compound  symmetry  theory  remark  energy of mixing from Ba2NiGe and Ba2CoGe in the R3m structure [meV/atom]
monoclinic Ba₆Co₂NiGe₃  Cm  HSEsol  doubtful  1.509
monoclinic Ba₆CoNi₂Ge₃  Cm  BEEF-vdW  doubtful: it includes the strain energy of another functional's geometry  0.327